## InGaZnO4 in a low-density amorphous state at 4.75 g/cm³, O atom (neighbours Ga at 1.82 Å (which has 4 O), In at 2.10 Å (4 O), In at 2.23 Å (5 O); 3.16 Å from the defect) at an O vacancy (charge +2; the missing O was bonded to 1 In and 2 Zn; nearest metals In at 2.3 Å, Zn at 2.5 Å, Zn at 2.8 Å, Ga at 3.2 Å and Ga at 3.4 Å)
LAK ΔSCF on r2SCAN geometries results
remark: not checked against measurements; a learned potential made the glass; without the cell's charged background, about 0.2 eV higher per unit of positive charge
E_B(O 1s) − ⟨E_B(O 1s, defect-free film)⟩: 0.46 eV